First-principles data

Crystal	Space group	Theory	Bulk modulus B [GPa]
BeAlRhSe4	Imma	r2SCAN	88